First-principles data

NH adsorbed on Rh(211); rev-vdW-DF2; d(N_ads–Rh_surf), shortest 1.97 Å; N-H bond length of the adsorbed species 1.03 Å